DFT results

With DFT-r2SCAN, we obtain for the (010) facet of arsenopyrite (iron arsenide sulfide) (11.2-Å-thick slab) (remark: doubtful: it includes the strain energy of another functional's geometry) a surface formation energy of 1.31 J/m².

With DFT (LDA), we obtain for the (010) facet of orthorhombic CuMg2 (#70) (4.5-Å-thick slab) (remark: doubtful: it includes the strain energy of another functional's geometry) a surface formation energy of 1.06 J/m².

With DFT-PBE, we obtain for the (10-10) facet of hexagonal FeSe (iron monoselenide) (#186) (13.5-Å-thick slab) (remark: not the ground state) a surface formation energy of -0.39 J/m².

With DFT-PBE, we obtain for the (11-20) facet of layered lithium cobalt dioxide (#166) (5.6-Å-thick slab) (remark: doubtful: it includes the strain energy of another functional's geometry) a surface formation energy of 2.12 J/m².

With DFT-PBEsol, we obtain for the (100) facet of orthorhombic Ta2O5 (ditantalum pentoxide) (#65) (3.9-Å-thick slab) (remark: doubtful: it includes the strain energy of another functional's geometry) a surface formation energy of 0.64 J/m².

With DFT-r2SCAN, we obtain for the (110) facet of zinc-blende indium mononitride (10.6-Å-thick slab) a surface formation energy of 1.53 J/m².

With DFT-PBEsol, we obtain for the (100) facet of tetragonal Ni2FeMn (#119) (7.0-Å-thick slab) (remark: not the ground state) a surface formation energy of 2.47 J/m².

With rev-vdW-DF2, we obtain for the (100) facet of tetragonal Co3V (#139) (5.2-Å-thick slab) (remark: doubtful: it includes the strain energy of another functional's geometry) a surface formation energy of 3.24 J/m².

Calculations on the (11-20) facet of trigonal AgCoAs2 (#164) (7.6-Å-thick slab) with DFT-PBE yield a surface formation energy of 0.76 J/m².

With DFT-PBEsol, we obtain for the (11-20) facet of hexagonal MoHfN2 (#187) (7.3-Å-thick slab) a surface formation energy of 2.42 J/m².

With DFT (LDA), we obtain for the (010) facet of monoclinic Ga5InAs6 (#8) (12.2-Å-thick slab) (remark: doubtful: it includes the strain energy of another functional's geometry) a surface formation energy of 0.78 J/m².

Calculations on the (100) facet of orthorhombic Al3P2As (#44) (7.8-Å-thick slab) with DFT-PBEsol yield a surface formation energy of 0.91 J/m².

Measurements on Na (bcc, Im-3m) find a mean surface energy of 0.273 J/m² (polycrystal, ultrasonic measurement). Calculations on the (0001) surface of Na (P63/mmc) (12.4 Å film) with EAM (force field) yield a surface formation energy of 0.13 J/m².

With SevenNet-l3i5 (machine-learned potential), we obtain for the (010) facet of monoclinic ordered Hf0.5Zr0.5O2 (#7) (5.0-Å-thick slab) a surface formation energy of 1.44 J/m².

Calculations on the (11-20) surface of Al2NP (R3m) (3.5 Å film) with PBE+D3(BJ) (remark: doubtful: it includes the strain energy of another functional's geometry) yield a surface formation energy of 0.71 J/m².

With SCAN, we obtain for the (110) facet of cubic AlSb (aluminium antimonide) (#216) (8.8-Å-thick slab) a surface formation energy of 0.68 J/m².